Calculated properties

KNaBi<sub>4</sub>V<sub>2</sub>O<sub>12</sub> [P1, #1] was studied in r²SCAN+rVV10, where its density equals 6.27 g/cm³, its formation energy ΔE<sub>cp</sub> relative to the most competing phases equals 35 meV atom⁻¹ and its cohesive energy per atom equals 4.76 eV/atom.

Ni<sub>2</sub>W<sub>2</sub>O<sub>9</sub> [Cmc2<sub>1</sub>, #36] was studied in r²SCAN+U, where its density equals 5.93 g/cm³ and its formation energy ΔE<sub>cp</sub> relative to the most competing phases equals 222 meV atom⁻¹.

BeB<sub>2</sub>O<sub>4</sub> [Pna2<sub>1</sub>, #33] was studied in r²SCAN, where its density equals 3.20 g/cm³, its formation energy ΔE<sub>cp</sub> relative to the most competing phases equals 38 meV atom⁻¹ and its cohesive energy per atom equals 6.60 eV/atom.

YZn<sub>2</sub>MoO<sub>6</sub> [Pc, #7] was studied in r²SCAN, where its density equals 5.65 g/cm³, its formation energy ΔE<sub>cp</sub> relative to the most competing phases equals 51 meV atom⁻¹, its cohesive energy per atom equals 5.34 eV/atom and its density of states at the Fermi energy equals 0.05 per eV per atom.

Within r²SCAN, Ta<sub>2</sub>ON<sub>2</sub> [I4/mmm, #139] is found to have a density of 11.72 g/cm³, a formation energy ΔE<sub>cp</sub> relative to the most competing phases of 123 meV atom⁻¹, a cohesive energy per atom of 7.39 eV/atom and a density of states at the Fermi energy of 0.23 per eV per atom.

BaZn<sub>4</sub>O<sub>5</sub> [C2, #5] was studied in r²SCAN, where its density equals 5.84 g/cm³, its formation energy ΔE<sub>cp</sub> relative to the most competing phases equals 109 meV atom⁻¹ and its cohesive energy per atom equals 3.99 eV/atom.

rock-salt lithium iodide was studied in r²SCAN, where its density equals 4.08 g/cm³, its formation energy ΔE<sub>cp</sub> relative to the most competing phases equals 23 meV atom⁻¹ and its cohesive energy per atom equals 2.78 eV/atom. Measurements on LiI (Fm-3m) find a density of 4.08 g/cm³ (cubic) and a cohesive energy of 536.62 kJ/mol (298 K).

HfB [Cmcm] was studied in r²SCAN, where its density equals 12.18 g/cm³, its cohesive energy per atom equals 7.05 eV/atom and its density of states at the Fermi energy equals 0.393 per eV per atom. Experiment gives HfB (cubic B1, Fm-3m) a density of 12.8 g/cm³ (theoretical, from lattice).

MgTaO<sub>3</sub> [R32, #155] was studied in r²SCAN, where its density equals 7.71 g/cm³, its formation energy ΔE<sub>cp</sub> relative to the most competing phases equals 144 meV atom⁻¹ and its cohesive energy per atom equals 6.48 eV/atom.

Within r²SCAN+rVV10, HfP2Se6 [R3] is found to have a density of 4.91 g/cm³ and a cohesive energy per atom of 3.92 eV/atom.

PtTi<sub>2</sub>Te<sub>4</sub> [P2<sub>1</sub>/m, #11] was studied in r²SCAN+rVV10, where its density equals 7.28 g/cm³, its formation energy ΔE<sub>cp</sub> relative to the most competing phases equals 93 meV atom⁻¹, its cohesive energy per atom equals 4.42 eV/atom and its density of states at the Fermi energy equals 0.43 per eV per atom.

Ga<sub>3</sub>Ge<sub>6</sub>N<sub>11</sub> [Cm, #8] (ISPIN = 1) was studied in r²SCAN, where its density equals 5.55 g/cm³ and its cohesive energy per atom equals 4.45 eV/atom.

Within r²SCAN+rVV10, BAsO<sub>3</sub> [R3, #146] is found to have a density of 3.33 g/cm³, a formation energy ΔE<sub>cp</sub> relative to the most competing phases of 83 meV atom⁻¹ and a cohesive energy per atom of 5.44 eV/atom.

Within r²SCAN+U, MnGeBO<sub>5</sub> [P-1, #2] is found to have a density of 4.87 g/cm³ and a formation energy ΔE<sub>cp</sub> relative to the most competing phases of 76 meV atom⁻¹.

Within r²SCAN, Ni<sub>2</sub>CuSi<sub>2</sub> [C2/m, #12] is found to have a density of 6.68 g/cm³, a formation energy ΔE<sub>cp</sub> relative to the most competing phases of 18 meV atom⁻¹, a cohesive energy per atom of 4.87 eV/atom and a density of states at the Fermi energy of 0.27 per eV per atom.

Fe3C-type Pd<sub>3</sub>Si (ISPIN = 1) was studied in r²SCAN, where its density equals 9.94 g/cm³, its cohesive energy per atom equals 4.85 eV/atom and its density of states at the Fermi energy equals 0.203 per eV per atom. As measured, Pd3Si (Fe3C type, Pnma) has a density of 10.12 g/cm³.